Calculations on Mo<sub>3</sub>HfSe<sub>2</sub>Te<sub>6</sub> [No. 156] with BEEF-vdW yield a density of states N(E) averaged over approximately E<sub>F</sub> ± 0.4 eV of 0.274 states/eV per atom.
With PBEsol+D3(BJ), we obtain for the (11-20) surface of Zn3S2Se [P3m1] (3.9 Å film) (remark: doubtful: it includes the strain energy of another functional's geometry) a surface energy γ of 0.61 J/m².
Calculations on Hf<sub>3</sub>C<sub>2</sub> (hafnium carbide) [No. 166] with r2SCAN meta-GGA yield a density of states N(E) averaged over approximately E<sub>F</sub> ± 0.2 eV of 0.471 states/eV per atom.
Calculations on SrMg2Zn2Ge2 [R-3m] with PBEsol+D3(BJ) yield a density of states N(E) averaged over approximately E<sub>F</sub> ± 0.4 eV of 0.240 states/eV per atom.
With GFN1-xTB (tight binding), we obtain for SnSi<sub>4</sub>C<sub>3</sub>Ge<sub>2</sub> [No. 156] a density of states N(E) averaged over approximately E<sub>F</sub> ± 0.4 eV of 0.087 states/eV per atom.
With GGA-PBEsol, we obtain for GaBa<sub>2</sub>AsP [No. 59] a cell volume per atom of 29.5 A^3/atom.
With HSE06 hybrid DFT, we obtain for the (110) surface of ZrPbO4 [I41md] (7.4 Å film) a computed lowest direct bandgap of 2.671 eV.
Calculations on the (100) surface of CdNiF4 [Cmmm] (10.4 Å film) with vdW-DF2 yield an E<sub>vac</sub> − E<sub>CBM</sub> of 7.22 eV.